Relaxed structures from a DFT study of interstitial H near the interface of orthorhombic Hf0.5Zr0.5O2(100) on amorphous Al2O3

They can include metastable forms and reference structures, such as a clean host or a free molecule. Learned potentials proposed many of the starting structures, and made any amorphous part.

A periodic cell (Al54Hf25O181Zr25), relaxed in r2SCAN:
285
Lattice="11.3069 0 0 0.0483 11.343 0 0 0 24.4208" pbc="T T T"
O 7.048 3.879 0.025
O 6.186 1.529 0.12
O 8.542 6.063 0.115
O 3.41 8.213 0.084
O 4.46 10.772 0.084
O 1.362 3.433 0.174
O 4.643 4.474 0.182
O 5.779 7.217 0.224
O 8.895 2.119 0.437
O 10.1 10.133 0.384
O 11.041 6.455 0.496
O 1.812 10.992 0.496
Zr 4.099 6.415 1.029
Zr 6.351 11.096 1.037
Zr 1.879 1.678 1.146
Zr 8.805 4.242 1.139
Zr 11.077 8.319 1.242
Hf 1.026 5.082 1.415
Hf 7.492 7.225 1.443
Hf 3.218 9.73 1.45
Hf 5.528 3.041 1.479
Hf 9.857 0.624 1.553
O 3.766 1.812 1.795
O 8.147 10.916 1.927
O 10.603 4.01 2.05
O 5.935 5.945 2.14
O 1.514 8.614 2.083
O 9.415 7.942 2.407
O 0.396 1.129 2.503
O 2.764 5.635 2.529
O 5.047 10.221 2.481
O 7.302 3.378 2.566
O 6.04 1.196 2.71
O 3.856 7.986 2.705
O 1.596 3.399 2.777
O 8.352 5.683 2.767
O 10.539 10.283 2.867
O 0.34 6.416 3.075
O 7.039 8.524 3.054
O 2.615 10.937 3.128
O 9.364 1.749 3.211
O 4.847 3.863 3.244
Zr 4.305 0.646 3.745
Zr 8.778 9.64 3.7
Zr 11.119 2.887 3.786
Zr 2.099 7.424 3.786
Zr 6.574 5.119 3.856
Hf 7.538 1.835 4.097
Hf 3.042 4.085 4.114
Hf 9.845 6.37 4.062
Hf 5.299 8.653 4.093
Hf 0.78 10.892 4.108
O 3.126 2.016 4.626
O 9.971 4.333 4.647
O 5.405 6.605 4.649
O 0.922 8.851 4.647
O 7.683 11.102 4.607
O 0.12 1.275 5.139
O 2.386 5.825 5.131
O 9.187 8.092 5.083
O 4.662 10.39 5.128
O 6.919 3.525 5.196
O 5.778 1.298 5.379
O 1.285 3.551 5.408
O 8.077 5.831 5.373
O 3.537 8.125 5.371
O 10.345 10.361 5.44
O 8.82 2.008 5.831
O 4.32 4.283 5.844
O 11.102 6.554 5.805
O 6.603 8.836 5.787
O 2.065 11.075 5.843
Zr 1.93 1.787 6.423
Zr 8.731 4.084 6.42
Zr 4.213 6.357 6.409
Zr 10.995 8.621 6.409
Zr 6.49 10.896 6.398
Hf 9.966 0.603 6.735
Hf 0.946 5.144 6.731
Hf 7.754 7.415 6.715
Hf 5.479 2.873 6.758
Hf 3.243 9.694 6.751
O 6.07 6.239 7.235
O 3.772 1.705 7.297
O 10.569 3.97 7.298
O 1.528 8.569 7.293
O 8.301 10.804 7.305
O 0.443 1.097 7.749
O 2.725 5.652 7.716
O 7.255 3.401 7.779
O 9.513 7.939 7.764
O 5.042 10.191 7.803
O 6.136 1.147 8.047
O 8.443 5.666 7.99
O 3.897 7.947 8.001
O 10.638 10.192 8.04
O 1.6 3.383 8.062
O 7.152 8.498 8.447
O 9.389 1.75 8.492
O 4.888 3.97 8.498
O 0.369 6.282 8.454
O 2.678 10.795 8.506
Zr 6.621 5.151 9.028
Zr 2.123 7.375 9.022
Zr 4.385 0.57 9.065
Zr 11.097 2.853 9.069
Zr 8.833 9.702 9.097
Hf 0.814 10.811 9.309
Hf 7.598 1.847 9.438
Hf 3.088 3.999 9.377
Hf 9.88 6.381 9.363
Hf 5.381 8.575 9.416
O 5.366 6.53 9.826
O 3.186 1.96 9.939
O 0.932 8.801 9.918
O 10.048 4.354 9.992
O 7.705 11.168 9.973
O 0.188 1.182 10.324
O 2.437 5.721 10.255
O 6.992 3.579 10.383
O 9.305 8.103 10.422
O 4.742 10.322 10.517
O 8.057 5.882 10.555
O 10.303 10.426 10.636
O 5.731 1.336 10.741
O 1.302 3.471 10.736
O 3.526 8.056 10.674
O 6.794 8.888 11.002
O 8.882 2.011 11.174
O 4.355 4.224 11.235
O 11.122 6.59 11.19
O 2.112 10.908 11.198
Zr 1.883 1.545 11.553
Zr 8.623 4.164 11.68
Zr 4.112 6.27 11.653
Zr 11.069 8.746 11.663
Zr 6.52 10.858 11.735
Hf 0.814 5.046 11.916
Hf 7.89 7.419 11.978
Hf 3.4 9.538 12.129
Hf 10.008 0.603 12.181
Hf 5.352 2.744 12.23
O 5.918 6.832 12.348
O 10.457 4.103 12.665
O 2.369 5.932 12.747
O 8.457 10.664 12.703
O 3.441 1.961 12.77
O 1.518 8.529 12.799
O 0.391 1.617 12.953
O 7.104 3.403 12.998
O 8.329 5.713 13.117
O 9.689 8.072 13.139
O 11.127 10.351 13.114
O 5.205 9.821 13.184
O 6.164 0.936 13.25
O 3.836 7.712 13.455
O 7.388 8.279 13.826
O 9.416 1.952 13.92
O 1.388 3.869 13.882
Al 5.647 7.77 13.922
O 2.878 10.444 13.912
Al 10.973 2.955 13.951
O 4.44 3.792 14.149
Al 2.131 7.157 14.069
Al 8.688 9.509 14.094
Al 2.912 2.905 14.186
Al 1.209 9.914 14.201
Al 7.907 2.709 14.391
O 0.335 6.351 14.478
Al 7.712 5.721 14.78
O 5.956 6.069 14.796
Al 10.205 7.35 14.756
Al 6.414 0.36 14.893
Al 4.234 9.948 15.017
Al 4.518 5.15 15.241
O 1.595 8.42 15.299
O 7.802 10.577 15.267
O 8.142 4.122 15.432
Al 1 4.935 15.408
O 2.796 5.799 15.368
O 10.062 9.057 15.39
O 5.301 8.528 15.507
O 6.953 1.864 15.565
O 2.342 2.136 15.561
O 10.855 3.815 15.586
O 0.788 10.985 15.629
O 8.932 6.614 15.732
O 5.069 11.322 15.825
Al 1.647 0.924 16.504
O 3.264 9.92 16.538
Al 11.031 9.969 16.583
Al 9.432 3.916 16.657
O 4.488 4.89 17
Al 6.148 8.145 17.023
Al 2.227 8.636 16.959
Al 8.221 10.307 16.966
O 1.197 5.211 17.224
Al 7.302 2.022 17.27
O 9.066 2.291 17.317
O 7.877 8.633 17.335
O 6.679 6.449 17.404
O 9.826 10.892 17.429
Al 2.947 5.664 17.486
Al 4.342 10.989 17.514
O 7.281 0.29 17.746
O 0.454 1.407 17.738
Al 8.587 6.851 17.694
O 2.788 0.644 17.841
O 3.116 7.387 17.778
O 0.748 9.201 17.81
O 9.119 5.036 17.949
Al 5.945 4.933 18.042
O 5.373 9.411 17.97
O 6.453 3.256 18.081
O 10.381 7.177 18.174
Al 10.105 1.156 18.259
Al 0.216 5.854 18.567
O 5.056 0.296 19.02
Al 1.636 1.122 19.148
O 3.139 5.369 19.308
Al 0.038 8.34 19.261
Al 6.899 0.076 19.459
O 1.218 7.009 19.477
O 8.114 6.676 19.592
O 1.689 2.875 19.736
Al 5.026 9.198 19.66
O 10.233 2.119 19.789
O 10.887 4.765 19.8
O 5.958 5.039 19.817
Al 3.074 7.25 19.776
O 8.834 0.167 19.937
Al 9.061 5.086 19.92
O 5.001 7.47 19.932
O 3.235 9.224 19.861
O 0.53 11.205 19.927
O 9.796 8.9 20.079
Al 3.06 3.913 20.247
O 6.842 1.586 20.335
O 4.459 2.869 20.282
O 8.162 3.649 20.298
Al 4.41 1.119 20.424
Al 0.1 3.222 20.413
Al 6.323 3.349 20.367
O 6.417 10.052 20.439
O 2.738 0.582 20.493
Al 8.627 1.939 20.624
Al 6.374 6.579 20.621
Al 10.284 10.572 20.635
Al 2.035 10.274 20.71
O 0.774 8.986 20.936
Al 8.902 7.606 21.041
O 9.274 5.906 21.588
O 7.296 7.93 21.587
O 2.954 7.227 21.795
O 2.498 4.346 21.939
O 4.904 0.396 21.994
O 0.226 2.781 22.126
Al 6.146 10.428 22.138
O 6.263 3.264 22.232
O 8.788 1.992 22.384
O 5.946 6.079 22.362
O 0.377 6.397 22.448
Al 0.173 8.155 22.356
O 2.688 10.154 22.419
O 10.345 10.664 22.398
Al 2.059 5.957 22.637
O 5.22 8.974 22.585
O 9.711 8.156 22.669
Al 3.509 8.601 22.793
Al 1.785 3.036 22.928
Al 3.557 0.171 23.142
Al 6.459 7.738 23.124
O 7.474 10.812 23.214
Al 5.876 4.612 23.29
Al 9.993 5.916 23.272
O 2.704 1.653 23.421
Al 7.37 2.349 23.439
Al 10.2 2.443 23.398
Al 8.932 9.692 23.444
O 10.009 4.177 23.791
O 0.708 8.921 23.814
Al 0.283 10.709 23.812
O 11.157 1.131 24.27
O 7.7 8.629 24.329
O 2.355 5.846 24.37

A periodic cell (Al108HHf50O362Zr50, charge +1), relaxed in HSE06:
571
Lattice="11.3553 11.343 0 -11.2586 11.343 0 0 0 24.4208" pbc="T T T"
O 7.17 15.358 0.043
O -7.691 8.191 0.118
O 3.512 8.214 0.085
O -3.816 8.757 0.127
O -6.819 10.768 0.091
O 4.497 10.781 0.064
O -5.065 12.893 0.131
O 6.24 13.01 0.063
O -6.471 15.945 0.132
O 1.403 3.43 0.15
O -2.667 6.148 0.17
O 5.991 7.328 0.182
O 1.441 14.766 0.178
O 4.751 15.874 0.221
O -2.666 17.42 0.168
O -1.216 10.086 0.373
O -2.323 13.469 0.42
O -1.038 21.521 0.414
O -0.15 6.475 0.516
O 8.196 8.809 0.451
O -9.46 11.02 0.505
O 1.843 11.01 0.498
O 9.049 13.551 0.502
O -0.154 17.827 0.53
Zr 4.189 6.459 1.03
Zr -4.889 11.062 0.962
Zr 6.337 11.242 0.991
H 8.278 9.576 1.074
Zr -9.339 13.022 1.12
Zr 1.968 13.016 1.139
Zr -2.405 15.562 1.133
Zr 4.189 17.754 1.065
Zr -2.424 4.277 1.152
Zr -0.19 8.327 1.226
Zr -0.184 19.7 1.227
Hf 1.109 5.095 1.41
Hf 1.114 16.429 1.432
Hf -3.753 7.24 1.499
Hf -8.064 9.742 1.464
Hf 3.254 9.756 1.459
Hf -1.372 11.953 1.543
Hf 9.947 11.992 1.542
Hf -5.696 14.383 1.458
Hf 5.59 14.452 1.465
Hf -3.67 18.509 1.553
O -7.473 13.202 1.776
O 3.852 13.182 1.793
O 8.156 10.93 1.893
O -3.136 10.966 1.967
O -0.642 4.08 2.075
O 1.55 8.64 2.079
O -0.623 15.366 2.05
O 1.556 19.958 2.07
O 5.952 6.03 2.165
O -5.373 6.2 2.236
O -1.846 7.946 2.406
O 0.431 1.163 2.48
O 2.844 5.682 2.497
O -6.223 10.216 2.465
O 5.092 10.272 2.462
O 0.476 12.489 2.481
O -3.944 14.737 2.527
O 2.859 16.996 2.524
O 7.364 14.792 2.557
O -1.711 19.237 2.569
O -7.466 8.016 2.738
O 3.902 8.029 2.704
O -5.21 12.563 2.709
O 6.123 12.604 2.701
O 1.64 3.431 2.775
O -2.932 5.701 2.793
O 1.678 14.755 2.785
O -2.885 16.995 2.809
O -0.738 10.301 2.863
O -0.734 21.679 2.912
O 0.408 6.437 3.092
O 7.123 8.544 3.1
O -4.201 8.565 3.101
O -8.657 10.957 3.118
O 2.662 10.972 3.118
O 0.464 17.682 3.138
O -1.856 13.125 3.186
O 9.45 13.14 3.208
O -6.372 15.252 3.214
O 4.935 15.317 3.219
Zr -2.495 9.66 3.708
Zr -6.909 11.986 3.733
Zr 4.402 12.005 3.74
Zr -0.148 2.909 3.774
Zr 2.141 7.447 3.775
Zr 8.831 9.648 3.801
Zr -0.107 14.238 3.773
Zr 2.152 18.772 3.797
Zr -4.7 5.155 3.866
Zr -4.676 16.456 3.871
Hf 3.087 4.094 4.107
Hf -1.402 6.378 4.07
Hf -5.977 8.655 4.091
Hf 5.355 8.675 4.092
Hf -10.497 10.904 4.108
Hf 0.818 10.902 4.1
Hf -3.686 13.169 4.07
Hf 7.627 13.218 4.089
Hf 3.123 15.448 4.12
Hf -1.358 17.714 4.104
O -3.564 11.119 4.631
O 7.74 11.14 4.617
O -8.065 13.375 4.627
O 3.247 13.385 4.63
O -1.279 4.351 4.663
O -5.846 6.629 4.708
O 5.468 6.632 4.663
O 0.979 8.869 4.653
O -1.233 15.671 4.668
O 0.996 20.208 4.656
O 0.157 1.292 5.119
O 2.436 5.842 5.107
O -2.069 8.108 5.079
O -6.606 10.398 5.113
O 4.712 10.412 5.116
O 0.214 12.633 5.117
O 2.479 17.184 5.135
O -4.299 14.864 5.164
O 6.999 14.902 5.183
O -2.039 19.446 5.155
O 1.334 3.558 5.403
O -3.19 5.843 5.378
O -7.74 8.132 5.386
O 3.589 8.139 5.369
O -0.909 10.373 5.439
O -5.439 12.638 5.377
O 5.874 12.659 5.375
O 1.379 14.901 5.413
O -3.147 17.17 5.388
O 10.38 10.368 5.461
O -0.159 6.583 5.805
O -4.667 8.868 5.797
O 6.654 8.877 5.793
O -9.205 11.1 5.831
O 2.114 11.106 5.828
O -2.397 13.37 5.816
O 8.904 13.389 5.828
O -6.874 15.663 5.82
O 4.406 15.655 5.842
O -0.111 17.927 5.826
Zr -2.549 4.1 6.419
Zr 4.241 6.375 6.398
Zr -0.283 8.635 6.403
Zr -4.787 10.902 6.395
Zr 6.517 10.917 6.399
Zr -9.3 13.137 6.407
Zr 2.008 13.139 6.41
Zr -2.498 15.422 6.41
Zr 4.285 17.717 6.415
Zr -0.238 19.977 6.435
Hf 0.975 5.153 6.723
Hf -3.533 7.43 6.714
Hf -8.039 9.704 6.747
Hf 3.269 9.707 6.745
Hf -1.268 11.96 6.725
Hf 10.033 11.972 6.735
Hf -5.756 14.219 6.743
Hf 1.023 16.49 6.737
Hf -3.48 18.765 6.731
Hf 5.547 14.232 6.752
O 6.083 6.274 7.247
O -0.715 4.002 7.305
O -5.216 6.274 7.256
O 1.548 8.604 7.3
O -2.983 10.835 7.315
O 8.319 10.842 7.319
O -7.471 13.078 7.303
O 3.837 13.076 7.308
O -0.671 15.342 7.312
O 1.594 19.949 7.313
O 0.464 1.124 7.727
O 2.747 5.682 7.691
O 0.514 12.463 7.727
O -3.991 14.762 7.746
O 2.791 17.019 7.714
O -1.77 7.961 7.756
O -6.25 10.214 7.792
O 5.061 10.218 7.792
O 7.319 14.767 7.754
O -1.719 19.3 7.789
O -2.846 5.681 7.987
O -7.401 7.964 8.006
O 3.91 7.967 8.001
O -0.651 10.209 8.035
O -5.111 12.503 8.041
O 6.197 12.507 8.044
O -2.804 17.023 7.995
O -0.609 21.558 8.045
O 1.621 3.403 8.056
O 1.666 14.742 8.063
O 0.398 6.306 8.446
O -4.126 8.528 8.449
O 7.178 8.53 8.452
O -8.606 10.826 8.497
O 2.704 10.822 8.498
O -1.843 13.123 8.478
O 9.465 13.127 8.483
O -6.346 15.333 8.482
O 4.961 15.335 8.494
O 0.443 17.646 8.459
Zr -4.667 5.163 9.014
Zr 2.139 7.385 9.008
Zr -4.621 16.502 9.012
Zr 2.184 18.726 9.019
Zr -0.183 2.871 9.052
Zr -2.448 9.713 9.082
Zr 8.855 9.716 9.094
Zr -6.859 11.926 9.052
Zr 4.448 11.928 9.056
Zr -0.14 14.209 9.054
Hf -10.467 10.816 9.305
Hf 0.839 10.813 9.3
Hf 3.118 3.999 9.372
Hf -1.406 6.391 9.354
Hf -5.908 8.574 9.408
Hf 5.398 8.577 9.412
Hf -3.639 13.19 9.42
Hf 7.668 13.194 9.425
Hf 3.162 15.345 9.379
Hf -1.362 17.734 9.366
O -5.915 6.538 9.831
O 5.398 6.54 9.831
O 0.957 8.811 9.923
O 0.999 20.156 9.929
O -1.213 4.371 10.003
O -3.577 11.17 9.977
O 7.728 11.173 9.987
O -8.045 13.312 9.95
O 3.262 13.311 9.955
O -1.169 15.71 10.007
O 2.476 5.735 10.232
O 2.516 17.076 10.244
O 0.215 1.198 10.293
O 0.262 12.535 10.295
O -4.21 14.934 10.335
O 7.1 14.938 10.335
O -1.992 8.117 10.41
O -1.949 19.463 10.425
O -3.223 5.885 10.544
O -6.552 10.334 10.505
O 4.758 10.336 10.513
O -0.981 10.432 10.63
O 10.319 10.438 10.639
O -3.179 17.227 10.553
O 1.323 3.483 10.725
O -7.768 8.06 10.666
O 3.546 8.062 10.669
O -5.506 12.691 10.724
O 5.801 12.695 10.731
O 1.368 14.823 10.73
O -4.514 8.898 11.005
O 6.794 8.9 11.012
O -0.167 6.615 11.174
O -9.186 10.928 11.193
O 2.125 10.924 11.2
O -2.356 13.364 11.165
O 8.952 13.367 11.167
O -6.878 15.578 11.229
O 4.422 15.576 11.238
O -0.127 17.956 11.185
Zr -9.383 12.903 11.535
Zr 1.923 12.898 11.536
Zr 4.111 6.276 11.641
Zr -0.235 8.754 11.647
Zr 4.152 17.618 11.643
Zr -2.681 4.157 11.656
Zr -4.786 10.859 11.703
Zr 6.52 10.861 11.712
Zr -2.63 15.499 11.657
Zr -0.193 20.1 11.653
Hf 0.799 5.053 11.895
Hf 0.844 16.392 11.903
Hf -3.428 7.414 11.957
Hf -3.38 18.758 11.969
Hf -7.916 9.537 12.116
Hf 3.4 9.536 12.126
Hf -1.249 11.95 12.177
Hf 10.054 11.954 12.186
Hf -5.935 14.069 12.235
Hf 5.361 14.066 12.245
O -5.403 6.843 12.337
O 5.908 6.84 12.349
O -0.856 4.128 12.66
O 2.358 5.925 12.731
O -2.861 10.675 12.696
O 8.439 10.688 12.725
O -0.811 15.461 12.665
O 2.403 17.267 12.736
O 1.514 8.536 12.792
O -7.849 13.324 12.77
O 3.449 13.317 12.781
O 1.554 19.877 12.79
O 0.382 1.647 12.929
O 0.43 12.983 12.93
O -4.159 14.725 12.971
O 7.143 14.715 12.964
O -2.998 5.702 13.095
O -1.629 8.078 13.114
O -0.184 10.348 13.11
O -2.938 17.046 13.105
O -1.582 19.432 13.126
O -0.138 21.697 13.113
O -6.106 9.791 13.177
O 5.212 9.783 13.193
O 6.14 12.247 13.23
O -5.15 12.253 13.218
O -7.494 7.704 13.433
O 3.82 7.699 13.44
O -3.917 8.249 13.826
O 7.391 8.256 13.837
O -1.886 1.974 13.912
Al -0.348 2.984 13.95
O 1.36 3.875 13.918
Al -5.68 7.801 13.886
Al 5.632 7.804 13.901
O -8.442 10.437 13.9
O 2.88 10.43 13.916
O -1.838 13.309 13.913
O 1.401 15.22 13.916
Al 2.113 7.159 14.05
Al -0.299 14.316 13.955
Al 2.153 18.503 14.049
Al -2.632 9.502 14.065
Al 8.665 9.51 14.092
O -6.851 15.143 14.142
Al 2.883 2.905 14.197
Al 1.206 9.908 14.194
Al 2.919 14.245 14.205
O 4.446 15.136 14.152
Al 1.245 21.254 14.197
Al -3.346 14.064 14.371
Al 7.954 14.061 14.369
O 0.312 6.372 14.465
O 0.351 17.71 14.465
Al -3.635 5.736 14.741
Al -1.136 7.347 14.726
Al -3.574 17.066 14.747
Al -1.082 18.703 14.729
O -5.387 6.078 14.788
O 5.936 6.076 14.803
Al -4.867 11.672 14.849
Al 6.435 11.664 14.859
Al -7.1 9.937 15.004
Al 4.211 9.933 15.035
Al 4.475 5.174 15.204
O -3.533 10.547 15.239
Al 4.513 16.517 15.206
O 1.589 8.419 15.293
O 7.769 10.547 15.282
O 1.613 19.765 15.288
O -3.231 4.136 15.416
Al 0.957 4.965 15.406
O 2.759 5.815 15.365
O -1.276 9.042 15.384
O -3.165 15.47 15.441
Al 0.997 16.305 15.41
O 2.794 17.16 15.365
O -1.234 20.396 15.399
O -6.039 8.521 15.484
O 5.274 8.513 15.511
O 7.036 13.148 15.511
O -4.279 13.16 15.509
O -0.514 3.874 15.591
O -10.541 10.972 15.638
O 0.783 10.962 15.635
O -8.921 13.443 15.557
O 2.353 13.452 15.565
O -0.461 15.199 15.602
O -2.39 6.591 15.725
O -2.34 17.945 15.725
O -6.256 11.311 15.804
O 5.063 11.302 15.837
O -8.083 9.924 16.52
Al -9.607 12.239 16.506
Al 1.684 12.24 16.52
Al -0.292 9.949 16.572
O 3.244 9.913 16.558
Al -0.262 21.312 16.586
Al -1.953 3.988 16.656
Al -1.886 15.289 16.688
Al -3.093 10.282 16.924
Al 2.23 19.984 16.949
O 4.451 4.886 16.958
Al -5.195 8.138 16.99
Al 6.116 8.134 17.024
Al 2.202 8.624 16.957
Al 8.19 10.3 16.979
O 4.482 16.241 16.96
O 1.161 5.231 17.223
Al -3.94 13.313 17.207
Al 7.36 13.326 17.209
O 1.192 16.59 17.228
O -2.245 2.327 17.279
O -3.46 8.616 17.309
O 7.855 8.615 17.333
O -2.195 13.639 17.326
O -4.668 6.453 17.423
O -1.501 10.876 17.406
O 9.797 10.903 17.45
Al 2.918 5.656 17.479
Al -6.983 10.979 17.485
Al 4.333 10.978 17.525
Al 2.953 17.014 17.474
O -4.6 17.787 17.451
Al -2.693 18.206 17.61
O 0.457 1.385 17.743
Al -2.762 6.874 17.657
O -3.988 11.6 17.712
O 3.084 7.375 17.79
O 0.704 9.154 17.806
O 7.336 11.634 17.79
O 0.487 12.696 17.764
O 3.112 18.733 17.774
O 0.733 20.508 17.811
O -5.974 9.401 17.92
O -8.483 11.967 17.855
O 2.836 11.986 17.856
O 6.477 14.559 17.927
Al -5.32 16.186 17.918
Al 5.977 16.202 17.913
O -2.345 5.076 17.987
O 5.355 9.392 17.977
O -4.826 14.531 17.972
O -2.279 16.419 17.992
Al 10.149 12.547 18.197
O -0.994 7.141 18.253
Al -1.179 12.474 18.276
O -0.969 18.501 18.275
Al 0.202 5.847 18.591
Al 0.241 17.21 18.601
O -6.222 11.582 19.017
O 5.097 11.587 19.056
Al -9.643 12.425 19.164
Al 1.677 12.455 19.164
O 3.092 5.338 19.301
Al 0.019 8.325 19.294
O 3.136 16.711 19.301
Al 0.046 19.688 19.315
Al -4.366 11.399 19.418
O 1.193 6.995 19.489
Al 6.938 11.433 19.514
O 1.232 18.363 19.494
Al -6.322 9.236 19.609
O 1.65 2.838 19.741
O -3.346 6.814 19.728
Al 5.006 9.215 19.671
O 1.72 14.218 19.731
O -5.44 16.24 19.688
O 5.891 16.3 19.677
Al 3.082 18.604 19.749
O -1.141 2.099 19.768
O -0.481 4.729 19.765
Al 3.03 7.244 19.767
O -8.105 9.213 19.839
O -1.039 13.486 19.782
O -0.427 16.108 19.798
O -3.34 18.101 19.844
O -6.342 7.495 19.874
O 4.978 7.463 19.918
O 3.218 9.204 19.868
O -2.402 11.524 19.893
Al -2.289 5.143 19.954
O -10.813 11.185 19.973
O 0.525 11.189 19.964
Al -2.241 16.478 19.983
O -1.495 8.894 20.137
O 8.787 11.506 20.066
Al 3.04 3.863 20.228
Al 3.096 15.247 20.241
O -1.485 20.227 20.18
O -3.201 3.697 20.316
Al -5.023 6.479 20.344
O -4.4 12.909 20.293
O -6.829 14.136 20.277
O 4.484 14.188 20.32
O -3.154 15.028 20.295
Al 0.054 3.196 20.396
Al 6.245 6.391 20.388
O -4.872 9.997 20.351
O 6.435 10.006 20.444
Al -6.861 12.389 20.432
Al 4.462 12.437 20.448
O 6.828 12.974 20.389
Al -4.981 14.623 20.354
Al 0.137 14.576 20.415
O -8.539 11.887 20.505
O 2.783 11.915 20.502
Al 6.307 14.732 20.455
Al -1.04 10.573 20.65
Al -2.636 13.313 20.601
Al 8.623 13.313 20.647
Al -9.276 10.244 20.741
Al 2.026 10.265 20.719
Al 10.224 10.584 20.669
O 0.796 8.953 20.959
O 0.836 20.304 20.969
Al -2.422 7.7 21.148
Al -2.371 18.994 21.216
O -2.002 5.998 21.566
O -1.972 17.286 21.634
O 2.968 7.188 21.796
O 3.052 18.549 21.821
O 2.515 4.29 21.927
O -6.279 11.636 21.949
O 2.576 15.663 21.942
O 4.989 11.674 21.99
O 0.188 2.78 22.11
O -4.909 6.302 22.085
O -3.566 8.732 22.059
Al -4.992 10.318 22.097
O 0.287 14.13 22.122
O 7.668 8.524 22.208
Al 6.197 10.334 22.174
O -5.003 14.606 22.205
O -5.12 17.455 22.19
O 6.26 14.923 22.272
Al 0.256 8.11 22.397
O 5.146 8.897 22.447
O -8.546 10.12 22.417
O 2.687 10.162 22.416
O -1.02 10.575 22.403
O 10.255 10.592 22.427
O -2.454 13.356 22.358
O 8.756 13.417 22.421
Al 0.356 19.441 22.409
O 0.453 6.349 22.451
O 0.514 17.68 22.461
Al 2.114 5.893 22.648
O -6.025 8.922 22.554
Al 2.182 17.259 22.663
Al -7.729 8.58 22.811
Al 3.439 8.594 22.791
Al 1.767 2.982 22.899
O -1.45 7.995 22.897
Al 1.846 14.363 22.929
O -1.358 19.35 22.855
Al 6.328 7.697 22.975
Al -4.733 7.821 23.121
Al -7.623 11.491 23.118
Al 3.624 11.508 23.129
Al -5.249 15.985 23.245
Al -1.256 6.015 23.289
Al -1.192 17.322 23.32
Al -1.134 2.491 23.424
Al -2.46 9.61 23.398
Al 8.921 9.582 23.365
O -3.869 10.928 23.355
O -8.525 12.965 23.377
O 2.778 12.991 23.415
Al -3.868 13.648 23.433
Al -1.045 13.803 23.395
Al 7.314 13.921 23.367
Al 6.099 16.377 23.405
O 7.343 10.727 23.467
O -1.284 4.245 23.778
O 0.809 8.94 23.817
Al 0.258 10.685 23.802
O -1.211 15.546 23.798
O 0.879 20.293 23.82
Al 0.363 22.058 23.822
O -0.129 1.146 24.216
O -0.1 12.446 24.232
O 2.463 5.838 24.367
O -5.374 6.723 24.35
O -4.124 15.215 24.386
O 2.464 17.197 24.393
